Calculated properties

Ga4Pt2ScSr (Amm2) by DFT (r2SCAN) => ΔHf -0.81 eV per atom
YLa3O4F4 (I4mm) by WC (remark: doubtful: it includes the strain energy of another functional's geometry) => ΔHf -3.87 eV per atom
SrBa3Li4P4 (C2/m) by DFT-PBEsol => ΔHf -0.96 eV per atom
Ga5As2Sb3 (Imm2) by DFT (r2SCAN) => ΔHf -0.30 eV per atom
AlBiS2 (C2/c) by MACE-MPA-0 (machine-learned potential) => ΔHf -0.76 eV per atom
AlCdAgS3 (Cm) by r2SCAN+SOC => ΔHf -0.86 eV per atom
FeMgO4 (Pnc2) by DFT (r2SCAN) => ΔHf -1.49 eV per atom
Al4MgSr (P6/mmm) by SCAN => ΔHf -0.17 eV per atom
LaNiBN (P4/nmm) by DFT (r2SCAN) => ΔHf -1.07 eV per atom
Ag2MgSiSSe3 (Cm) by hybrid DFT (HSE06) => ΔHf -0.66 eV per atom
AlRuNb (P-6m2) by DFT (r2SCAN) => ΔHf -0.32 eV per atom
Mo4Se3 (R-3m) by r2SCAN+rVV10 => ΔHf 0.08 eV per atom
FeCoO3 (R3c) by hybrid DFT (HSE06) => ΔHf -1.50 eV per atom
RhCu2Al4 (Cmmm) by OFR2 => ΔHf -0.50 eV per atom
CoMo3 (Cmmm) by DFT (LDA) => ΔHf 0.04 eV per atom
NaMgAuF6 (P312) by DFT (LDA) => ΔHf -2.32 eV per atom
CaBr2 (Fm-3m) by RPA@r2SCAN => ΔHf -2.34 eV per atom; vs measured: CaBr2 (Pnnm): formation enthalpy -2.359 eV/atom
Sn2CGe (I-42d) by MS2 (remark: doubtful: it includes the strain energy of another functional's geometry) => ΔHf 0.51 eV per atom
HfCuAl (Immm) by r2SCAN+SOC (remark: doubtful: it includes the strain energy of another functional's geometry) => ΔHf -0.33 eV per atom
GaV4SiC2 (P-6m2) by DFT-PBEsol => ΔHf -0.62 eV per atom
Zn6ScMg2 (P6/mmm) by hybrid DFT (HSE06) => ΔHf -0.17 eV per atom
SnPb3O6 (R-3) by DFT (r2SCAN) => ΔHf -1.30 eV per atom
Hg2Cd2MgTe5 (I-4m2) by r2SCAN+SOC => ΔHf -0.52 eV per atom
Al3GaSbAs3 (Pmm2) by PET-MAD-S 1.6 (machine-learned potential) => ΔHf -0.48 eV per atom
TiMgO3 (C2/m) by DFT-PBEsol => ΔHf -3.00 eV per atom; vs measured: TiMgO3 (geikielite, rhombohedral, R-3): formation enthalpy -1573 kJ/mol (298 K)
Mg2NiZn (Fm-3m) by DFT-PBEsol => ΔHf -0.08 eV per atom
Ce2N2Se (P-3m1) by PET-OMat-S (machine-learned potential) => ΔHf -1.71 eV per atom
GaIn6LuN8 (P3m1) by DFT-PBEsol => ΔHf -0.24 eV per atom
Cs2Sr2PBi (P4mm) by DFT (r2SCAN) => ΔHf -0.90 eV per atom
Al2Cd3ZnBa2Si2 (C2) by r2SCAN+D3(BJ) => ΔHf -0.30 eV per atom
Mg3Zn2Te5 (I-4m2) by DFT-PBEsol => ΔHf -0.64 eV per atom
NiNbTa (Ima2) by DFT-PBEsol => ΔHf -0.21 eV per atom